formula  space group  case  functional  result
monoclinic NbReSi₄  C2/m, monoclinic  -  GGA-PBE  DOS near EF (about ±0.2 eV) 0.192 states/eV per atom
orthorhombic PtGe₂ (platinum digermanide)  Pnnm, orthorhombic  neutral vacancy on the Pt sublattice (V_Pt), 24-atom cell  GGA-PBEsol  DOS near EF (about ±0.4 eV) 0.390 states/eV per atom